DFT results

| crystal | space group | system | theory | formation energy [eV/atom] | experiment |
|---|---|---|---|---|---|
| CrTaSe5 | P21/m | - | r2SCAN+rVV10 | -0.74 | - |
| Rb2U3O8(TeO3)2 | P-1 | - | DFT-r2SCAN | -2.56 | - |
| Ti2Si | P6_3/mmc | - | DFT-r2SCAN | -0.66 | - |
| BaMnCuAs2 | I-4m2 | - | DFT-r2SCAN | -0.80 | - |
| Th2Ni7 | R-3m | - | DFT-r2SCAN | -0.38 | - |
| Cu2Ni3Se8 | R-3m | - | r2SCAN+rVV10 | -0.20 | - |
| LLF | I4_1/a | - | DFT-r2SCAN | -4.01 | - |
| MgZrO3 | R-3 | - | DFT-HSE06 | -3.21 | - |
| rock salt hafnium monocarbide | - | - | r2SCAN+rVV10 | -1.12 | formation enthalpy -219 kJ/mol (NaCl type) |
| Rb3YF6 | Fm-3m | - | r2SCAN+rVV10 | -3.53 | - |
| CsPdTe | C2/m | - | DFT-r2SCAN | -0.82 | - |
| Sr6HfO8 | Fm-3m | - | DFT-r2SCAN | -3.18 | - |
| TbPd2Ge | Pnma | - | DFT-r2SCAN | -0.95 | - |
| GeAs2Se4 | R-3m | - | optB86b-vdW | -0.16 | - |
| RuB2 | Pmmn | - | DFT-PBEsol | -0.32 | - |
| Pt5Te4 | P2_1/c | - | DFT-r2SCAN | -0.34 | - |
| VFeSi | P-62m | - | DFT-r2SCAN | -0.43 | - |
| hcp copper | - | - | r2SCAN+rVV10 | 0.01 | - |
| ordered Mg0.25Zn0.75Te | I-42m | - | HSEsol | -0.68 | - |
| ScRuIn | P-62m | - | DFT-r2SCAN | -0.40 | - |
| Lu16Cu15FeO48 | P1 | - | r2SCAN+U | -2.29 | - |
| Sr2P2Se6 | P2_1/c | - | r2SCAN+rVV10 | -1.14 | - |
| Y6TcBi2 | P-62m | - | DFT-r2SCAN | -0.58 | - |
| Ni12Pd12Si24C | Pm | no spin | DFT-r2SCAN | -0.41 | - |